Simulation summary

Crystal; Space group; Case; Theory; Remark; Result
H_O in a-InZnO (In:Zn = 2:1); -; -; hybrid DFT (HSE06); "a learned potential made the glass; not checked against measurements; in r2SCAN it would probably ionise first at some sites"; "SD over sites of the lowest one-hop barrier from H on a metal to a hydroxyl, charge state +1 0.36 eV; site-to-site standard deviation of the lowest H hopping barrier, metal-to-metal hops, q = +1 0.44 eV"
adsorbed SiCl on the Ru/Si-terminated (110) surface of CsCl-type RuSi; -; slab area 0.97 × 10⁻¹⁴ cm² per cell; rev-vdW-DF2; "not checked against measurements; the surface itself rearranges"; adlayer energy of formation normalized per adsorbate, 12.3 adsorbates per nm², reference gases SiH4, HCl and H2 -0.58 eV
the gas-phase reaction [Sc(iPr)3]2 → 2 Sc(iPr)3; -; -; r2SCAN-D4//PBE0-D3(BJ); not checked against measurements; reaction enthalpy for dissociation at 298 K 173.9 kJ/mol
a free-standing (001) film of 3 cation layers cut from rutile (P42/mnm) SnO2; -; bare; r2SCAN+rVV10; not checked against measurements; "mean cation q_Bader (cation layer 1 from the surface, two-face average) 2.31 e; mean cation q_Bader (cation layer 2 from the surface, two-face average) 2.55 e"
magnesium oxide (MgO); Fm-3m; Mn substituting for Mg (MnMg), most favourable atomic arrangement for each defect charge; DFT (r2SCAN); "the supercell may bias an open shell's anisotropy; not checked against measurements"; diagonal component of the isotropic elastic dipole tensor, P11 = P22 = P33 (charge state +2, EF at VBM, positive for lattice expansion) 0.7 eV
glassy InGaZnO4; -; "Zn atom (neighbours O at 1.93, 1.99 and 2.09 Å; H at 1.68 Å; nearest metal Ga at 3.09 Å; 1.68 Å from the defect) at interstitial H (charge -1; as H on metal; nearest metals Zn at 1.7 Å, Ga at 1.7 Å, Zn at 2.7 Å, Ga at 3.2 Å and Ga at 3.2 Å)"; LAK on r2SCAN geometries; "such values missed their lab check; a learned potential made the glass; usually not the lowest form at this charge; the sign means little, as η is near 1"; "nuclear quadrupole coupling constant C_Q of ⁶⁷Zn -15.6 MHz; EFG asymmetry parameter η 0.97"
OsAl; Pm-3m; boron trapped by the osmium vacancy, B next to 7 Os and 1 Al, one Al atom moved from its own site to a site of Os, including the vacancy's formation, B taken from α-rhombohedral B, removed Os referred to the pure element; r2SCAN+rVV10 on rescaled r2SCAN geometries; not checked against measurements; E_sol (no ZPE) 1.91 eV
Mg_Hf substitutional defect in the TiN(001)/m-HfO2(010)/TiN(001) heterostructure with 3.7 O/nm² in excess; -; N = 9.4×10¹³ cm⁻², m-HfO2 site coordinated to 6 O, 3.2 Å from the electrode's outermost plane at interface 1; LAK; one site in one model; "number of electrons transferred from the defect to the electrode (Bader) -0.75; net Bader charge of the Mg atom 1.77 e"
breakdown of CH3N(CH)NH2 already adsorbed on cobalt (0001) into CH3NCH* and NH2*; -; -; RPBE//rev-vdW-DF2; -; forward activation barrier from the adsorbed reactant 0.40 eV
amorphous indium zinc oxide with an atomic In:Zn ratio of 1:2; -; "Zn atom (with a share of the trapped electrons; neighbours O at 1.92, 1.96 and 2.02 Å; nearest metal In at 2.67 Å; 1.98 Å from the defect) at an O vacancy (charge 0; the missing O was bonded to 2 In and 2 Zn; nearest metals In at 2.0 Å, Zn at 2.0 Å, Zn at 2.1 Å, In at 2.4 Å and Zn at 3.4 Å)"; DFT (r2SCAN); "a learned potential made the glass; it may ionize in a larger cell"; s-electron gain inside the atomic sphere vs. the same atom with no defect 0.05
aqueous conversion of [TaO(C6H4O2)(OH)2(H2O)]⁻ (distorted octahedral, singlet, ligand bound by 2 phenolic O) to [Ta(C6H4O2)(OH)4]⁻ (octahedral, singlet, ligand bound by 2 phenolic O); -; "balanced by liquid water; ligand, in any protonation state: catecholate"; r2SCAN-D4/SMD//B3LYP-D4 with no outer waters; not checked against measurements; change in standard Gibbs free energy at 25 °C -3.5 kJ/mol
isolated neutral Mg–Kr atom pair; -; lowest-energy spin-unrestricted solution found; scalar-relativistic LDA; unlike r2SCAN's; number of excess majority-spin electrons at a distance of 0.7 Å 0.00
bare Mo(110) slab; -; "MoCl5 adsorbed on a full inhibitor layer of 1-hexyne (bound by BuCCH → C6H9* + ½ H2; 5.9 per nm²), less one molecule per cell,, 1.54 nm² of surface per supercell"; r2SCAN+rVV10; "it binds more strongly between the inhibitors; the adsorbed precursor is ionized, so this holds only at about one per cell"; "shortest Cl–H distance between the molecule and an inhibitor (Cl in the molecule, H in the inhibitor) 2.61 Å; z(Mo, precursor) − z(top heavy atom, undisturbed layer) 1.0 Å; q_Bader of the adsorbed molecule -0.67 e"
zinc-blende Si0.5Ge0.5; F-43m; vanadium at an interstitial site, alloy with ordered site occupancy, spin-only moment 3 μ_B at charge state +2, 4 μ_B at charge state +1; HISS; this method missed its lab check; "(+2/+1) defect level above the top of the valence band 0.57 eV; (+2/+1) defect level below the bottom of the conduction band 0.78 eV"
Ge-Ge bond cleavage in GeH(GeH3)2-GeH3 (a cluster model of germanium) by OH⁻ in aqueous solution; -; 3 additional explicit water molecules, 1 M etchant, direct pathway without adduct formation; LC-ωPBE-D3(BJ)/SMD//B3LYP-D4; this method missed its lab check; "Gibbs free energy of the reactant complex relative to the separated reactants at 25 °C 29.5 kJ/mol; G(intermediate) − G(separated reactants) at 25 °C (bond broken, new group on the center) 106.6 kJ/mol; Gibbs free energy change from the isolated reactants to the second transition state (hydrogen transfer) at 25 °C 125.1 kJ/mol; relative free energy of the product complex (PC) at 25 °C, with the sum of the isolated reactants set to zero 43.4 kJ/mol"
thermal ALD of NiSi on Ni/Si-terminated NiSi(111) from Ni(Me-amd)2, then Si2Cl6, then H2; -; doses: 10 Pa for 2 s then 100 Pa for 10 s then 100 Pa for 10 s, with 5 s purges, Me-amd: N,N'-dimethylacetamidinate; a mean-field microkinetic model on rev-vdW-DF2 (worse than guessing on published processes); "this model missed its lab check; growth from the precursor alone may be false; the precursor already loosens a ligand as it lands; the model has no sink for the precursor's carbon, so any that stays limits growth; by-products leave only because the model's crowding weakens their binding; unlimited, CVD-like growth from an endless supply of gas, off the film's composition, with solid C favoured"; "net number of Ni atoms deposited per unit area per cycle at 200 °C 4.1 atoms/nm²; net number of Si atoms deposited per unit area per cycle at 200 °C 0.00 atoms/nm²; net number of Ni atoms deposited per unit area per cycle at 300 °C 320 atoms/nm²; net number of Si atoms deposited per unit area per cycle at 300 °C 0.00 atoms/nm²; net number of Ni atoms deposited per unit area per cycle at 400 °C 9800 atoms/nm²; net number of Si atoms deposited per unit area per cycle at 400 °C 0.00 atoms/nm²"
amorphous indium gallium oxide with an atomic In:Ga ratio of 1:1; -; "O atom (bonded to 1 In and 2 Ga; 3.22 Å from the defect) at an O vacancy holding two H (charge +2; as one H on metal and a hydroxyl; the missing O was bonded to 1 In and 2 Ga; nearest metals In at 2.0 Å, Ga at 2.2 Å, Ga at 2.2 Å, Ga at 3.2 Å and In at 3.3 Å)"; DFT (r2SCAN); "not checked against measurements; a learned potential made the glass; the structure isn't a minimum in HSE06; without the cell's charged background, about 0.2 eV higher per unit of positive charge; with the core hole its sign may differ"; "O 1s binding energy shift in the initial-state approximation, relative to the O mean in the pristine film 0.13 eV; O 1s BE shift (initial state only, same atom, defective minus pristine) 0.16 eV"
a-Si3N4 with 4.3 NH2/nm² and 4.3 NH/nm²; -; "reaction N-H* + Ru(EtCp)2 → N-Ru(EtCp)* + EtCpH (Ru(EtCp)2 = bis(ethylcyclopentadienyl)ruthenium) at a full inhibitor layer of hexafluoroacetylacetone (enol) (bound by Hhfac + NH2* → C5HO2F6* + NH3; 1.7 per nm²), less one molecule per cell,, supercell area 1.16 nm², p_gas = 10 Pa"; transition-state theory on optB88-vdW//r2SCAN+rVV10; "not checked against measurements; its edge-sharing tetrahedra may be unusually reactive; one patch of a glass that a learned potential made; the slab has a lower form; with estimated vibrations"; "log10 of the site-normalized net reaction rate in s⁻¹ at 150 °C, with competing channels neglected -16.9; log10 of the site-normalized net reaction rate in s⁻¹ at 250 °C, with competing channels neglected -11.3; log10 of the site-normalized net reaction rate in s⁻¹ at 350 °C, with competing channels neglected -9.4"
amorphous SiO2 with 4.1 OH per nm²; -; "etch step (*O)SiF3 + MeOH(g) → *OH + SiF3(OCH3)(g) (MeOH breaking the last Si-O back bond; once the site has reacted with 2 HF), at the Si that starts bonded to F at 1.56, F at 1.57, F at 1.57 and O at 1.60 Å, whose 1.60 Å bond breaks, 1.45 nm² cell"; r2SCAN+rVV10; "one patch of a glass that a learned potential made; one site of one small amorphous model; the surface is metastable, as it has a lower form"; outward surface dipole change per cell from before to after the step, with any gas-phase product removed 0.17 e Å
layer of atomic O on the Al-terminated θ-CuAl2(001) surface; -; 5.5 × 10¹⁴ O atoms/cm²; r2SCAN+rVV10 on rescaled rev-vdW-DF2 geometries; the same calculation in rev-vdW-DF2 missed its lab check on pure metals; mean adsorption energy per O atom (O taken from gaseous H2O minus H2, negative if exothermic) -2.51 eV
tetragonal (P42/nmc) ZrO2 with Ce on 6.25% of the cation sites; -; clamped to the polar phase's (001) plane at 0% biaxial strain, in its own lowest orientation, one quasi-random Zr30Ce2O64 cell; DFT-PBEsol; not checked against measurements; ⟨ε∞⟩ 5.71
amorphous gallium zinc oxide with an atomic Ga:Zn ratio of 1:1; -; "Ga atom (neighbours O at 1.83, 1.83, 1.84 and 1.88 Å; nearest metal Zn at 2.95 Å; 4.49 Å from the defect) at an O vacancy (charge +1; the missing O was bonded to 2 Ga and 1 Zn; nearest metals Zn at 1.5 Å, Ga at 1.8 Å, Ga at 3.0 Å, Ga at 3.1 Å and Ga at 3.3 Å)"; DFT (r2SCAN); "not checked against measurements; a learned potential made the glass; this method's Ga and In couplings were 30 to 70% too small in two measured radicals; the isotropic part lacks core polarization; this form is never the stable one in HSE06"; "⁶⁹Ga isotropic hyperfine coupling constant 57.0 MHz; principal value of A(⁶⁹Ga) with the smallest magnitude 52.8 MHz; intermediate-magnitude principal value of the ⁶⁹Ga hyperfine tensor 54.0 MHz; ⁶⁹Ga hyperfine coupling Azz (largest-magnitude principal value) 64.3 MHz"
O dangling bond (single Si back-bond) near SiO2 on Si(001), model no. 4; -; depth in a-SiO2 = 3.1 Å, relative to interface 2; hybrid DFT (HSE06); "one site in one model; shallow levels aren't counted; a metastable neutral radical may be missing"; charge state stable for all Fermi levels in the Si band gap -1 e
glassy Ga2O3; -; "Ga atom (neighbours O at 1.87, 1.87, 1.88 and 1.91 Å; nearest metal Ga at 2.91 Å; 5.19 Å from the defect) at interstitial H (charge 0; as a hydroxyl; nearest metals Ga at 2.2 Å, Ga at 2.6 Å, Ga at 2.7 Å, Ga at 2.7 Å and Ga at 2.7 Å)"; LAK on r2SCAN geometries; "a learned potential made the glass; this form is never the stable one in HSE06"; "s-orbital spin population in the atom's PAW sphere 0.002 electrons; spin-up minus spin-down p occupancy of the atom's PAW sphere 0.001 electrons; on-site d spin population (PAW sphere) 0.001 electrons"
O vacancy near the interface of amorphous Al2O3 on bixbyite In2O3(001); -; 0.0 Å into the amorphous Al2O3 from interface 2, total charge 0, reaction: the O vacancy + H2 → 2 H on its cations; HISS; "one path at one site in one model; not checked against measurements"; "Ea,fwd 0.41 eV; energy of the transition state relative to the final state 0.83 eV; reaction energy ΔEr (EFS − EIS) -0.42 eV"
the aqueous cleavage of the Si-N bond of Si(OSiH3)2(OH)-NHSiH3 (a cluster model of silicon oxynitride) by HF with H3O⁺; -; 3 further explicit waters, etchant at 1 mol/L, its parts already together, associative path; PBE0-D3(BJ)/SMD//B3LYP-D4; "this method missed its lab check; ωB97M-V's Si-N barriers are far below those from measured etch rates"; "Gibbs free energy barrier at 25 °C (largest rise from the reactants or any preceding minimum) 35.0 kJ/mol; common logarithm of the transition-state theory (TST) rate per bond per second with 1 molar pre-associated etchant at 25 °C 6.7"
gas-phase dissociation P(iPr)Cl2⁻ → P(iPr)Cl⁻ + Cl; -; -; ωB97M-V//ωB97X-D3(BJ); not checked against measurements; D(0 K) 3.16 eV
Nb on Ti's site in amorphous TiN; -; mean over sites; DFT (r2SCAN); "not checked against measurements; a learned potential made the glass"; substitutional formation energy referenced to bulk Nb and bulk Ti 1.10 eV
Ge(100)-(2×1), with one OH and one H on each dimer, and every OH on the same side of the row; -; band of the symmetric C-H stretch of CH3 bonded to C (3 modes per cell) at the reacting site after the step O-H* + Hf(NEtMe)4 → O-Hf(NEtMe)3* + HNEtMe, 1.3 nm² cell; DFT-PBEsol; the product may have lower forms; ω_harm (intensity-weighted mean) 2941 cm⁻¹
the reaction CH3CH(CH3)N* + O* → CH3C(CH3)N* + OH* on Cu(111); -; -; harmonic transition-state theory on rev-vdW-DF2; this method missed its lab check on barriers; "log10(kf/s⁻¹) at 200 °C, per site at unit coverages 5.3; log10(kf/s⁻¹) at 300 °C, per site at unit coverages 6.7; log10(kf/s⁻¹) at 400 °C, per site at unit coverages 7.7; 300 °C reverse rate constant per site at unit coverages, log10(k/s⁻¹) -0.6"
m-hafnium oxide; -; Au substituting for Hf (AuHf), charge +2, spin 1/2, about C1 symmetry, nucleus: O with 1 Au at 2.01 Å and 2 Hf at 2.16 to 2.22 Å, 2.64 Å from the atom with the most spin; r2SCAN on HSE06 geometries; in a test radical the isotropic part was over 25% off the all-electron value; "¹⁷O hyperfine coupling (Axx + Ayy + Azz)/3 -7.40 MHz; electron–nuclear dipolar coupling constant T for ¹⁷O (A∥ = A_iso + 2T) -7.15 MHz"
B-substituted wurtzite Al0.67Sc0.33N (16.7% cation-site substitution); -; (0001)-oriented film at -2% epitaxial strain, biaxial, one Al24Sc16B8N48 special quasirandom structure, uniform switching through the hexagonal layered (h-BN-type) phase; HSE06 on r2SCAN+rVV10 geometries; -; computed bandgap energy (at the transition state) 2.61 eV